DFT results

Within DFT-PBE, CaMn2P2 (P-3m1) is found to have a density of states N(E) averaged over approximately E_F ± 0.2 eV of 0.622 states/eV per atom, a DOS spin polarization near E_F of 18.01 % and a largest atomic spin magnetic moment of 1.828 μB. Within DFT-PBEsol, a (111) slab of ruthenium metal (ca. 11 Å thick, outermost ruthenium exchanged for copper) is found to have a density of states N(E) averaged over approximately E_F ± 0.2 eV of 0.921 states/eV per atom. Within DFT-PBE, the (110) surface of rock-salt TiN (Fm-3m) (7.5 Å film) is found to have a density of states N(E) averaged over approximately E_F ± 0.2 eV of 0.525 states/eV per atom. A two-dimensional (2D) nanosheet of SnHfTe3S (Pm, monoclinic) (2L) was studied in PBE+D3(BJ) (remark: doubtful), where its density of states N(E) averaged over approximately E_F ± 0.2 eV equals 0.248 states/eV per atom.